With GGA-PBE, we obtain for Cd substituting for Al (site 1 of 6) in Ta2NbWAl12 (Pmmm) (1 in 24) (remark: doubtful: it includes the strain energy of another functional's geometry) a substitution energy of 0.68 eV.